First-principles data

When a (011̄2) slab of Li₂BaMg(PO₄)₂ in P3̄ is calculated with r²SCAN, the γ_surf is 0.84 J/m^2.
We ran r²SCAN on the neutral O vacancy in Ba₃SrNb₂O₉ in P6₃/m (O-rich) and found that its formation enthalpy is 5.64 eV.
When the (210) surface of HoPdAs in Pnma is calculated with r²SCAN, the γ_surf is 0.96 J/m^2.
We ran r²SCAN on NaYMgWO6 in Pc and found that its magnetic moment per atom is 0.00 μ_B/atom.
We ran r2SCAN+rVV10 on LaAg(CO3)2 in Pmc21 and found that its volumetric mass density is 4.92 g/cm3, its energy relative to competing phases is 26 meV atom⁻¹ and its cohesive energy Ec is 5.96 eV/atom.
When BiSbTeSe₂ in R3m is calculated with r2SCAN+rVV10, the E_exf per unit area is 20.5 meV/Å^2, the monolayer ionization potential is 5.609 eV, the isolated-layer net areal moment density m/A is 0 μB per nm², the calculated offset of the lowest direct gap above the band gap Eg in a free-standing single layer is 0.28 eV and the calculated band gap increase from bulk to freestanding monolayer is 0.47 eV.
When Cs₃ScV₂O₈ in P3̄m1 is calculated with G₀W₀@r2SCAN, the calculated G0W0 band gap is 5.52 eV.
When a dilute Au impurity in ScZr₃N in Pm3̄m is calculated with r²SCAN, the enthalpy of solution of Au is -1.39 eV, the dissolution energy of gold at saturation is 0.52 eV and the volume change per Au solute atom is -7.0 Å^3.